Q: What does HISS give for rhombohedral NiCd2Zn3O6 (R3)?
A: The net spin moment is 0.17 Bohr magnetons per atom.

Q: What does r2SCAN+SOC give for hexagonal SnFe3Ge2 (P6/mmm)?
A: The net spin moment is 1.10 Bohr magnetons per atom.